DFT results

When monoclinic In2TiS5 (C2/m) is calculated with r2SCAN+rVV10, the mass density is 4.08 g/cm3 and the cohesion energy is 4.18 eV atom⁻¹.
We ran r2SCAN+U on orthorhombic Tl2NiMnO6 (Ibca) and found that its calculated band gap Eg is 1.18 eV.
We ran r2SCAN+rVV10 on RuOCl4 (I4) and found that its mass density is 3.08 g/cm3, its energy above the convex hull of competing phases is 93 meV atom⁻¹ and its cohesion energy is 3.10 eV atom⁻¹.
When tetragonal Re2IrAl3Ge2 (P4mm) is calculated with Meep, on r2SCAN, the contrast of the reticle's dense line/space pattern is 93.9 % and the best focus (BF) difference between two pitches on the photomask is 4.9 nm.
We ran DFT-PBEsol on orthorhombic Zr2O3 (Pmc21) and found that its cell volume per atom is 11.1 Å3/atom.
When trigonal Mo2Si2O7 (P-31m) is calculated with r2SCANh, the heat of formation is -2.50 eV atom⁻¹.
We ran Boltzmann equation in PET-MAD, on a structure that the potential relaxed and DFT didn't on Lu2O2(O2) (C2/m) (temperature: 300) and found that its mean lattice thermal conductivity κL at 300 K (BTE, machine learning potential) is 15.99 W m-1 K-1, its lattice contribution to the thermal conductivity at 300 K, maximum over all directions (Boltzmann transport, machine-learnt potential) is 17.44 W m-1 K-1, its lattice thermal conductivity along the least conductive direction at 300 K (BTE, machine-learned potential) is 13.13 W m-1 K-1, its max-to-min anisotropy ratio of the phonon thermal conductivity at 300 K from BTE calculations with a machine-learned force field is 1.33, its mean phonon thermal conductivity κph at 300 K for isotopically pure material (Boltzmann transport, machine-learned force field) is 16.00 W m-1 K-1 and its mean frequency-normalised phonon linewidth at 300 K from MLIP-based Boltzmann transport is 1.41 %.
We ran DFT (r2SCAN) on orthorhombic Rb3Ba4AgHf2Zr2Nb4O24 (Cmm2) and found that its cell volume per atom is 13.9 Å3/atom.